Computed values

At the HSE level, half-Heusler LiAlSi shows a net spin moment of 0.00 μ_B/atom. According to r2SCAN+rVV10, AgCrP₂S₆ (space group P2/c) has a net spin moment of 0.00 μ_B/atom. According to r²SCAN, LaNiSn₂ (space group Cmcm) has a net spin moment of 0.00 μ_B/atom. According to r²SCAN, HfFeIr2 (space group Fm-3m) has a net spin moment of 1.13 μ_B/atom. According to GGA-PBE, Ca₂CO₂F₄ (space group Cmc2₁) has a net spin moment of 0.00 μ_B/atom. At the r²SCAN level, ErPd₂In (space group Fm3̄m) (remark: 4f moments left out) shows a net spin moment of 0.00 μ_B/atom. At the r2SCAN+rVV10 level, Sb₂SeS₂ (space group C2) shows a net spin moment of 0.00 μ_B/atom. According to r2SCAN+U, LiMnSi₂O₆ (space group P2₁/c) has a net spin moment of 0.00 μ_B/atom. At the BEEF-vdW level, ZnBe₂N₂ (space group Immm) shows a net spin moment of 0.00 μ_B/atom. According to r²SCAN, Sm₂Zn₁₇ (space group R3̄m) (remark: 4f moments left out) has a net spin moment of 0.00 μ_B/atom. At the GGA-PBEsol level, Ni₄GaGe (space group Pmn2₁) shows a net spin moment of 0.00 μ_B/atom. According to r2SCAN+U, MnPdF₆ (space group Fm3̄m) has a net spin moment of 0.62 μ_B/atom. According to r²SCAN, Lu₃MgN (space group Pm3̄m) has a net spin moment of 0.00 μ_B/atom. At the HSEsol level, NaBiTe₂ (space group R3̄m) shows a net spin moment of 0.00 μ_B/atom. According to r²SCAN, GdCr₂GeSi (space group I4mm) has a net spin moment of 1.42 μ_B/atom. According to r2SCAN+rVV10, Lu₂SnTe₄ (space group Fd3̄m) has a net spin moment of 0.00 μ_B/atom. At the r2SCAN+D4 level, AsCl₇ (space group P2₁/m) shows a net spin moment of 0.00 μ_B/atom. At the r²SCAN level, Li3O3(O2)2 (space group Imm2) (remark: the magnetic order is undecided) shows a net spin moment of 0.30 μ_B/atom. At the r²SCAN level, Ni₂CoGa (space group P4/mmm) shows a net spin moment of 0.55 μ_B/atom. According to r2SCAN+rVV10, K₂CoO₂ (space group I4/mmm) (remark: the magnetic order is undecided) has a net spin moment of 0.60 μ_B/atom. According to r²SCAN, TlV₂NSe₂ (space group P4/mmm) has a net spin moment of 0.00 μ_B/atom. According to r²SCAN, CaTa2O6 (space group C2/c) has a net spin moment of 0.00 μ_B/atom. According to r²SCAN, Dion–Jacobson layered perovskite CsSr₂Nb₃O₁₀ has a net spin moment of 0.00 μ_B/atom. According to r2SCAN+rVV10, EuPb₂P₂ (space group P6₃/mmc) has a net spin moment of 0.00 μ_B/atom. At the r2SCAN+rVV10 level, La₄Sb₃O₄ (space group Amm2) shows a net spin moment of 0.00 μ_B/atom. At the r2SCAN+rVV10 level, Tl2ZrS3 (space group P21/m) shows a net spin moment of 0.00 μ_B/atom. According to HSE, Sc₂(BO₃)F₃ (space group P321) has a net spin moment of 0.00 μ_B/atom. According to r2SCANh, chalcopyrite CuAlSe₂ (space group I4̄2d) has a net spin moment of 0.00 μ_B/atom. At the r2SCAN+rVV10 level, Rb2Ag2SiTe4 (space group Ccce) shows a net spin moment of 0.00 μ_B/atom. At the r2SCAN+rVV10 level, Tl₂Ca₂SnS₄ (space group P3̄m1) shows a net spin moment of 0.00 μ_B/atom. According to r²SCAN, La2Al3I12Cl3 (space group P21) has a net spin moment of 0.00 μ_B/atom. According to r²SCAN, EuScO3 (space group R-3) has a net spin moment of 1.20 μ_B/atom.